the lanthanum copper magnesium sulfide La<sub>4</sub>Cu<sub>6</sub>MgS<sub>10</sub> (space group P-1) was studied in DFT-r2SCAN, where its static dielectric constant equals 18.3. Experimentally, HfTiO4 (Pbcn) has a static permittivity of 33.3 (ceramic, quenched (high) form). Within DFT-r2SCAN, the hafnium titanium oxide HfTiO<sub>4</sub> (space group P2/c) is found to have a static dielectric constant of 28.3.